[r2SCAN+rVV10] H–Si(100)(2×1) with one Si–H bond per dimer atom, band of the symmetric N-C stretch of CH3 bonded to N (mixed with the rock of CH3 bonded to N; one mode per cell) at the reacting site after the step Si-H* + Mo(NtBu)2(NMe2)2 → Si-Mo(NtBu)2(NMe2)* + HNMe2, cell covering 1.2 square nanometres (remark: the product may have lower forms): ν̃_harm = 981 cm⁻¹, harmonic vibrational frequency upon H-to-D isotopic substitution = 841 cm⁻¹
[rev-vdW-DF2] amorphous SiO2 with 4.1 OH/nm², band of the antisymmetric C-H stretch of CH3 bonded to C (2 modes per cell) at the reacting site before the step O-H* + O-Si(nPr)Cl2* → (O)2Si(nPr)Cl* + HCl (earlier: Si(nPr)Cl3 binds at O-H and loses Cl as HCl), cell covering 1.5 square nanometres (remark: such values missed their lab check in r2SCAN+rVV10; one small patch, and a learned potential made the glass): intensity-weighted centroid of the harmonic frequencies = 3012 cm⁻¹
[RPBE at r2SCAN's lattice] polar orthorhombic hafnium(IV) oxide (Pca21), pair made of a H interstitial defect and an O self-interstitial (H(i)–O(i)), charge -3, C1 symmetry, local vibrational mode: the 3rd highest of 4: harmonic wavenumber for a supercell of 96 lattice sites with single-k-point sampling = 988 cm⁻¹
[r2SCAN+rVV10] β-Si3N4(0001) with surface densities of 6.0 nm⁻² for NH2 and 6.0 nm⁻² for NH, band of the rock of CH3 bonded to O (4 modes per cell) at the reacting site after the step N-H* + Si(nPr)(OMe)3 → N-Si(nPr)(OMe)2* + MeOH, cell covering 1.5 square nanometres (remark: such values missed their lab check in r2SCAN+rVV10; the product may have lower forms): intensity-weighted centroid of the harmonic frequencies = 1199 cm⁻¹, harmonic vibrational frequency upon H-to-D isotopic substitution = 932 cm⁻¹